DFT results

Sr$_{2}$NiCu [P6$_{3}$/mmc] was studied in MACE-MPA-0 (machine-learned potential), where its ΔH$_{f}$ equals -0.09 eV per atom.
Within BLYP, NbPt$_{2}$Al [Fm-3m] (in the unit cell of NbRu$_{2}$Al) is found to have an electronic density of states near the Fermi level (within about 0.2 eV) of 0.756 states/eV per atom and an average Fermi velocity of 4.575 10⁵ m/s.
Cr2AgSe4 [Fd-3m] (spins tetrahedral) was studied in HSE06 hybrid DFT, where its largest local magnetic moment (spin contribution) equals 3.044 Bohr magnetons.
LiBa$_{4}$Bi$_{3}$O$_{12}$ [Im-3m] was studied in DFT (PBEsol), where its ΔH$_{f}$ equals -1.91 eV per atom.
Cd$_{4}$SSe$_{2}$Te [P4/mmm] was studied in DFT (PBEsol) (remark: without LO-TO splitting), where its highest optical phonon frequency at Γ equals 255 cm⁻¹.
Within BLYP, Nb$_{5}$W$_{4}$ [I4/mmm] (under biaxial strain of -1% in the (001) plane) is found to have an electronic density of states near the Fermi level (within about 0.2 eV) of 0.714 states/eV per atom.
Within SevenNet-l3i5 (machine-learned potential), Zr$_{8}$Co$_{6}$PdPt [P2/m] (remark: doubtful: it relaxed to a cell whose proportions differ from the given one's by over 8%) is found to have a ΔH$_{f}$ of -0.42 eV per atom.
Within DFT (PBEsol), Ti$_{2}$InN MAX phase (-2.4% [1-100] uniaxial strain) is found to have an electronic density of states near the Fermi level (within about 0.2 eV) of 0.502 states/eV per atom, a total energy per atom referenced to zero strain of 5.722 meV/atom and a longitudinal stress in uniaxial tension (+) or compression (−) of -5.729 GPa.
Cs3Cl2Br [P-6m2] was studied in DFT-LDA (remark: doubtful), where its directionally averaged hole effective mass (harmonic mean) equals 3.909 m₀.
ZrSn$_{3}$S$_{5}$Te$_{3}$ [P3m1] was studied in r2SCAN+rVV10, where its electronic density of states near the Fermi level (within about 0.4 eV) equals 0.221 states/eV per atom.
Within SevenNet-0+D3(BJ) (machine-learned potential), AgAlSiO$_{4}$ [I-4] is found to have a G$_{VRH}$ of 28.32 GPa, an aggregate Young's modulus Y (VRH) of 75.74 GPa, a c$_{11}$ of 118.5 GPa, a c$_{12}$ of 50.28 GPa, a c$_{13}$ of 64.77 GPa and a c$_{33}$ of 100.6 GPa.
Within SevenNet-l3i5 (machine-learned potential), MnFe$_{3}$Pd$_{3}$Ni [Pmm2] (under biaxial strain of +1.6% in the (001) plane) is found to have a total energy per atom referenced to zero strain of 5.950 meV/atom and a mean in-plane stress (negative in compression) of 4.561 GPa.
Within HSE06 hybrid DFT, AgSbSe [Pnma] (-0.8% uniaxial strain along [001]) is found to have a lattice parameter along the a axis of 12.98 Å, a lattice parameter b of 4.340 Å, a c of 6.327 Å, a mass density of 5.752 g/cm^3, an average nearest-neighbour interatomic distance of 2.584 Å and a smallest first-neighbour distance of antimony of 2.551 Å.
post-aragonite calcium carbonate was studied in AM05 (remark: doubtful), where its electron effective mass m* equals 1.96 m₀.
Nb$_{2}$GeAs$_{3}$ [P-4m2] was studied in DFT (PBEsol), where its ΔH$_{f}$ equals -0.48 eV per atom.
Within DFT (PBEsol), Zn2ScPN4 [I-4] (remark: without LO-TO splitting) is found to have a highest optical phonon frequency at Γ of 862 cm⁻¹.
NiCuIn [Imma] (at p = 4.5 GPa) was studied in DFT (PBEsol), where its lattice parameter along the a axis equals 4.737 Å, its lattice parameter b equals 4.977 Å, its c equals 6.875 Å, its mass density equals 9.715 g/cm^3, its average nearest-neighbour interatomic distance equals 2.537 Å and its average In-site bond length (16 nearest neighbors) equals 2.880 Å.
Within DFT (PBEsol), ScSbS [P4/nmm] (remark: doubtful: the k-mesh, or the interpolation on it, may be too coarse) is found to have an electronic density of states near the Fermi level (within about 0.2 eV) of 0.070 states/eV per atom.
Within MACE-MPA-0+D3(BJ) (machine-learned potential), Ga6NP3As2 [Pm] is found to have a bulk elastic modulus of 83 GPa.
Mg$_{5}$Zr$_{3}$ [I4/mmm] was studied in WC, where its electronic density of states near the Fermi level (within about 0.2 eV) equals 1.042 states/eV per atom.
Within DFT-LDA, Ga$_{3}$AlBP$_{5}$ [R3m] is found to have a ΔH$_{f}$ of -0.31 eV per atom.
In experiments on Ta2O5 (phase not stated) at ambient pressure, the refractive index is 2.28 (at 400 nm). Within HSE06+BSE, Ta2O5 [C2/m] (at 12 GPa) is found to have an optical reflectivity at a wavelength of 589 nm of 16.10 % and an index of refraction n for 589 nm light of 2.340.
Within PET-OMAD-S+D3(BJ) (machine-learned potential), Li$_{2}$HgSnS$_{2}$Te$_{2}$ [Ama2] is found to have an atomic volume of 25.2 Å^3/atom.
Within DFT (PBEsol), BaCa$_{2}$Zn$_{2}$Ga$_{2}$ [R-3m] is found to have an electronic density of states near the Fermi level (within about 0.2 eV) of 0.489 states/eV per atom.
Within PET-OMat-S (machine-learned potential), PbSnMgTe3 [Imm2] is found to have an atomic volume of 31.9 Å^3/atom.
Within DFT (PBEsol), CuMoO$_{4}$ (cupric molybdate) [Cmcm] (+1.6% [100] uniaxial strain) is found to have a largest local magnetic moment (spin contribution) of 0.609 Bohr magnetons, a total energy per atom referenced to zero strain of 1.548 meV/atom and a longitudinal stress in uniaxial tension (+) or compression (−) of 2.538 GPa.
Within r2SCAN meta-GGA, Sr$_{4}$N$_{2}$HBr [R-3m] is found to have a ΔH$_{f}$ of -1.18 eV per atom.
Within r2SCAN meta-GGA, Sc$_{2}$VAsO$_{8}$ [Amm2] (in the unit cell of Sc$_{2}$NbVO$_{8}$) is found to have a directionally averaged hole effective mass (harmonic mean) of 2.110 m₀.
B2 VRu [Pm-3m] (at 16 GPa) was studied in r2SCAN meta-GGA, where its electronic density of states near the Fermi level (within about 0.2 eV) equals 1.419 states/eV per atom and its average Fermi velocity equals 3.474 10⁵ m/s.
Within r2SCAN-L, CrCu4Rh2Pd [P-4m2] is found to have a magnetic moment of 0.26 μ_B/atom.
TiTaFeIr [F-43m] was studied in MACE-MPA-0 (machine-learned potential), where its atomic volume equals 15.0 Å^3/atom.
Pd$_{4}$Cd$_{3}$ [R-3] (in the unit cell of Pd$_{4}$In$_{3}$) was studied in HSE06 hybrid DFT, where its calculated energy gap equals 0.00 eV.